Calculated properties

Q: What does MACE-MPA-0 (machine-learned potential) give for NpAl2 in Fd-3m?
A: The enthalpy of formation is -0.1 eV per atom.

Task: estimate the DFT-LDA result for CsCl-type barium sulfide (at 3 GPa).
Answer: electron band mass 0.33 m0

Task: estimate the PET-OMat-S (machine-learned potential) result for La2 Ni1 O12 Sr2 W2 in R-3m.
Answer: softest optical mode frequency at q = 0 (negative if unstable) -184.9 1/cm

Q: What does HSE06 hybrid DFT give for zinc selenide in P63mc (on the lattice of ZnS)?
A: The electron band mass is 0.15 m0.
Measurements on unstrained ZnSe (zincblende, F-43m) find an electron mass of 0.14 m_e (300 K).